Calculated properties

Formula  Space group  Case  Theory  Magnetic moment [μB per atom]
intermetallic VRu₅Co₄  P4/mmm  -  DFT (PBE)  0.72
MnSnN₂ (manganese tin nitride)  P3m1  +0.75% (0001) biaxial strain  DFT-LDA  0.57